Calculated properties

| Crystal | Space group | Method | Bulk modulus [GPa] |
|---|---|---|---|
| AsKZn | #194 | r2SCAN+rVV10 | 38 |